First-principles data

compound & symmetry & system & method & theoretical band gap [eV] \\
\hline
tetragonal Ra$_{2}$SrHf$_{2}$O$_{7}$ & I4/mmm, tetragonal & fixed Ba$_{2}$SrHf$_{2}$O$_{7}$ cell & r2SCAN & 4.12 \\